Simulation summary

gaseous ZrCl2⁻, doublet, anion of: zirconium dichloride by PBE0-D3(BJ)//ωB97X-D3(BJ) => E_elec(S = 3/2) − E_elec(S = 1/2) -0.01 eV
non-crystalline SiBCN with 8 atom % H (represented by Si28B24N54C8H10), reaction Si-C + H2O → Si-OH + H-C of one molecule with one Si-C bond, at one 1.93 Å bond picked for a low transition state, with the attacked Si bonded to 3 N and 1 C, and the leaving C to 2 B and 2 Si at angles of 95°, 112° and 129° to the bond by rev-vdW-DF2 on r²SCAN+rVV10 geometries (remark: barely checked against measurements; the glass is a bond-switching model; other bonds change too; this glass's gap and easiest reactions may be those of defects; probably about 0.2 eV too low, to judge by coupled cluster on molecules; a higher saddle may lie on the way) => energy of the transition state with respect to the separated reactants (free molecule and glass) -0.12 eV, ETS − E(lowest state of the molecule beside the bond) 0.51 eV